First-principles data

β-Si3N4(0001) with 6.0 NH2/nm² and 6.0 NH/nm², band of the antisymmetric N-H stretch of weakly hydrogen-bonded NH2 bonded to Si (one mode per cell) at the reacting site after the step Ru(chd)(CO)3 → Ru(chd)(CO)2* + CO (chd = 1,3-cyclohexadiene), 1.5 nm² cell / rev-vdW-DF2 (remark: such values missed their lab check in r2SCAN+rVV10; the product may have lower forms) / harmonic wavenumber: 3513 cm-1
Q³ α-cristobalite SiO2(101) surface (4.9 SiOH nm⁻²), band of the S-H stretch of SH bonded to Mo (one mode per cell) at the reacting site after the step O-MoCl4* + H2S → O-MoCl3(SH)* + HCl (earlier: MoCl5 binds at O-H and loses Cl as HCl), 1.6 nm² cell / r²SCAN+rVV10 (remark: such values missed their lab check in r2SCAN+rVV10; the product may have lower forms) / harmonic wavenumber: 2616 cm-1 / anharmonic wavenumber (Morse estimate): 2509 cm-1 / harmonic wavenumber with D in place of H: 1878 cm-1
amorphous InGaZnO4 surface model (OH coverage = 6.9 nm⁻²), band of the O-H stretch of OH bonded to two Zn (one mode per cell) at the reacting site before the step O-H* + HfCl4 → O-HfCl3* + HCl, 1.2 nm² cell / r²SCAN+rVV10 (remark: such values missed their lab check in r2SCAN+rVV10; one small patch, and a learned potential made the glass) / harmonic wavenumber: 3762 cm-1 / anharmonic wavenumber (Morse estimate): 3573 cm-1 / harmonic wavenumber with D in place of H: 2739 cm-1
ferroelectric orthorhombic hafnium dioxide, pair made of a substitutional Ta impurity at the Hf site and H at an interstitial site, charge 0, C1 symmetry, local vibrational mode: the 2nd highest of 3 / HSE06 at r²SCAN's lattice / harmonic wavenumber: 1295 cm-1
hydroxylated (1-102) face of α-Al2O3 with 4.1 singly coordinated and 4.1 multiply coordinated OH groups per nm², band of the rock of CH3 bonded to Si (mixed with the antisymmetric Si-C stretch of CH3 bonded to Si; the 2nd highest in wavenumber of 3 such; 2 modes per cell) at the reacting site after the step O-H* + SiMe3(NMe2) → O-SiMe3* + HNMe2, 1.2 nm² cell / r²SCAN+rVV10 (remark: such values missed their lab check in r2SCAN+rVV10; the product may have lower forms) / harmonic wavenumber (intensity-weighted mean): 753 cm-1 / harmonic wavenumber with D in place of H: 616 cm-1
(111)-oriented silicon with hydrogen surface termination outside the reaction site, band of the bend of SiH bonded to three Si (2 modes per cell) beside the reacting site before the step SiH2Cl2(g) → SiH2Cl* + Cl* (at two neighbouring top atoms (bare Si and bare Si)), 1.2 nm² cell / rev-vdW-DF2 / harmonic wavenumber (intensity-weighted mean): 603 cm-1
4H-carborundum, pair made of a substitutional Cl impurity at the C site and a substitutional P impurity at the Si site, 4H polytype, charge +2, Cs symmetry, local vibrational mode: the 3rd highest of 3, mostly of atoms other than the defect's P, in a phonon gap / HSE06 at r²SCAN's lattice (remark: its lab check passed, but had no case like this) / harmonic wavenumber: 677 cm-1
OH/H-terminated Ge(100)-(2×1) (one of each per dimer, all OH on the same side of the dimer row), gain peak (mostly the O-H stretch of weakly hydrogen-bonded OH bonded to Ge and Hf) in the infrared difference spectrum (after less before, reacting groups only, field normal to the surface, 20 cm-1 line width) of the step O-H* + HfCl4 → O-HfCl3* + HCl, 1.3 nm² cell / r²SCAN+rVV10 (remark: the product may have lower forms) / harmonic wavenumber: 3634 cm-1